DFT results

crystal  space group  system  functional  result
Cs2SeS  P31m  -  r²SCAN  formation energy from the elements -1.13 eV per atom
Cd2TeO5  C2/c  -  the study of doping limits (r²SCAN, against HSE06's band edges)  n-type doping limit (E_CBM − E_F) -0.65 eV; p-type Fermi-level pinning energy above the valence-band maximum 1.53 eV; lower of the n-type and p-type doping limits -0.65 eV
Nb3N(100) surface  Pnma  -  r²SCAN  E_vac − E_F 3.61 eV
FeBeB  Pnma  -  r²SCAN  net magnetic moment μ 0.00 μB per atom
Nb2TaO6  P21/c  -  r²SCAN  formation energy from the elements -2.81 eV per atom
cubic W2ZrO8  P213  -  r²SCAN+rVV10  electron DOS mass 9.65 mₑ; hole density-of-states effective mass 11.25 mₑ; smallest vertical gap to the next band up among states near the conduction band edge 0.00 eV; m*_e along the lightest axis 3.16 mₑ; largest principal value of the conduction-band effective mass tensor 3.16 mₑ; energy separation between the CBM and the opposite-spin conduction band edge 0.00 eV
Ba2Ti3O8  C2/m  Te on Ti's site  the study of a defect in HSE06 (with r²SCAN's lattice and size correction)  donor level below the CBM (HSE06) 1.60 eV; deepest defect transition level measured from the nearer of the VBM and CBM (HSE06) 1.60 eV
VCa2O3  P-3m1  -  HSE06  computed E_g^dir 3.15 eV; ρ 4.04 g/cm3; ΔE vs. competing phases 19 meV atom⁻¹
Cu5Ni4  I4/mmm  -  r²SCAN+rVV10  modulus of rigidity 76 GPa; Young's modulus E 202 GPa
Zn7Ni5Y  Imm2  -  r²SCAN  ρ 7.99 g/cm3; ΔE vs. competing phases 24 meV atom⁻¹; E_coh 3.20 eV per atom; density of states at the Fermi level 0.45 per eV per atom
CdKGeAs2  P-1  -  r²SCAN  modulus of rigidity 16 GPa; Young's modulus E 40 GPa
AlRbTe2  I4/mcm  -  r²SCAN+rVV10  net magnetic moment μ 0.00 μB per atom